When MgCdPbO₄ (#74) is calculated with DFT (r2SCAN) (remark: doubtful: it includes the strain energy of another functional's geometry), the formation energy referenced to the Fd3̄m phases of Cd₂PbO₄ and Mg₂PbO₄ is 36.73 meV/atom.